First-principles data

Formula & Symmetry & Method & Result \\
\hline
Fe$_3$Sn$_2$S$_2$ & R$\bar{3}$m & r2SCAN meta-GGA & avg. Bader vol. (Fe) 12.0 Å^3; avg. Bader vol. (Sn) 21.2 Å^3; avg. Bader vol. (S) 20.3 Å^3 \\
Ti4Ni15Al & P4/mmm & r2SCAN meta-GGA & avg. Bader vol. (Ti) 8.8 Å^3; avg. Bader vol. (Ni) 12.4 Å^3; avg. Bader vol. (Al) 5.2 Å^3 \\
YTaN2 & R-3m & r2SCAN meta-GGA & avg. Bader vol. (Y) 12.5 Å^3; avg. Bader vol. (Ta) 11.5 Å^3; avg. Bader vol. (N) 12.3 Å^3 \\
Ti$_2$Ir$_2$GaAl & P$\bar{6}$m2 & r2SCAN meta-GGA & avg. Bader vol. (Ti) 10.0 Å^3; avg. Bader vol. (Ir) 25.0 Å^3; avg. Bader vol. (Ga) 12.4 Å^3; avg. Bader vol. (Al) 6.3 Å^3 \\
Ba$_2$Sr$_2$CaTi$_5$O$_{15}$ & Pm & r2SCAN meta-GGA & avg. Bader vol. (Ba) 20.2 Å^3; avg. Bader vol. (Sr) 15.6 Å^3; avg. Bader vol. (Ca) 12.4 Å^3; avg. Bader vol. (Ti) 6.8 Å^3; avg. Bader vol. (O) 12.6 Å^3 \\
C$_{14}$H$_{13}$BrN$_2$OS & P$\bar{1}$ & r2SCAN+rVV10 & avg. Bader vol. (C) 9.4 Å^3; avg. Bader vol. (H) 6.0 Å^3; avg. Bader vol. (O) 16.7 Å^3; avg. Bader vol. (N) 13.4 Å^3; avg. Bader vol. (S) 30.8 Å^3; avg. Bader vol. (Br) 37.4 Å^3 \\
Al$_{2}$Au$_{2}$Tb & P4/nmm & r2SCAN meta-GGA & avg. Bader vol. (Tb) 18.1 Å^3; avg. Bader vol. (Au) 31.4 Å^3; avg. Bader vol. (Al) 8.2 Å^3 \\
Ta4GeC2As & P-6m2 & r2SCAN meta-GGA & avg. Bader vol. (Ta) 12.7 Å^3; avg. Bader vol. (Ge) 19.5 Å^3; avg. Bader vol. (C) 11.7 Å^3; avg. Bader vol. (As) 19.8 Å^3 \\
Mo$_3$B$_2$ & P4/mbm & r2SCAN meta-GGA & avg. Bader vol. (Mo) 12.9 Å^3; avg. Bader vol. (B) 9.1 Å^3 \\
double perovskite Ba$_2$InNbO$_6$ & - & r2SCAN meta-GGA & avg. Bader vol. (Ba) 22.1 Å^3; avg. Bader vol. (In) 11.1 Å^3; avg. Bader vol. (Nb) 8.7 Å^3; avg. Bader vol. (O) 13.2 Å^3 \\
Ba$_2$Rh$_2$In & Immm & r2SCAN meta-GGA & avg. Bader vol. (Ba) 27.4 Å^3; avg. Bader vol. (Rh) 26.6 Å^3; avg. Bader vol. (In) 26.1 Å^3 \\
Cs3Rb4NaCl8 & R-3m & r2SCAN+rVV10 & avg. Bader vol. (Cs) 38.3 Å^3; avg. Bader vol. (Rb) 29.1 Å^3; avg. Bader vol. (Na) 11.9 Å^3; avg. Bader vol. (Cl) 40.2 Å^3 \\
CuInGa & P4/nmm & r2SCAN meta-GGA & avg. Bader vol. (Cu) 15.8 Å^3; avg. Bader vol. (In) 21.4 Å^3; avg. Bader vol. (Ga) 17.8 Å^3 \\
V2OF7 & Pc & r2SCAN+U+rVV10 & avg. Bader vol. (V) 6.4 Å^3; avg. Bader vol. (O) 12.9 Å^3; avg. Bader vol. (F) 12.7 Å^3 \\
Ca4SbS2 & Cmcm & r2SCAN+rVV10 & avg. Bader vol. (Ca) 15.4 Å^3; avg. Bader vol. (Sb) 53.8 Å^3; avg. Bader vol. (S) 34.3 Å^3 \\
Rb$_2$PaNpO$_6$ & P4/mmm & r2SCAN meta-GGA & avg. Bader vol. (Rb) 22.3 Å^3; avg. Bader vol. (Pa) 15.6 Å^3; avg. Bader vol. (Np) 15.1 Å^3; avg. Bader vol. (O) 14.8 Å^3 \\